First-principles data

ωB97X-D3(BJ) run on the reactant complex of the gas-phase ligand exchange PtCl2(CO)2 + In(CH3)3 → Pt(CH3)Cl(CO)2 + In(CH3)2Cl, singlet finished: separation of the indium and chlorine atoms between which the reaction forms a bond = 2.82 angstrom, Mayer bond index of the In-Cl bond that the reaction creates = 0.24
ωB97X-D3(BJ) run on product complex of the gas-phase ligand metathesis InCl3 + Al(N(CH3)2)3 → In(N(CH3)2)Cl2 + Al(N(CH3)2)2Cl, 2S+1 = 1 finished: scissile In–Cl bond distance = 4.59 angstrom, MBO of the In–Cl bond that breaks in the reaction = 0.00, scissile Al–N bond distance = 1.95 angstrom, MBO of the Al–N bond that breaks in the reaction = 0.70, separation of the indium and nitrogen atoms between which the reaction forms a bond = 2.17 angstrom, Mayer bond index of the In-N bond that the reaction creates = 0.53
ωB97X-D3(BJ) run on the reactant complex of the gas-phase ligand exchange InHCl2 + AlH3 → InH2Cl + AlH2Cl, singlet finished: scissile In–Cl bond distance = 2.30 angstrom, MBO of the In–Cl bond that breaks in the reaction = 1.02, scissile Al–H bond distance = 1.76 angstrom, MBO of the Al–H bond that breaks in the reaction = 0.52, separation of the indium and hydrogen atoms between which the reaction forms a bond = 1.90 angstrom, Mayer bond index of the In-H bond that the reaction creates = 0.42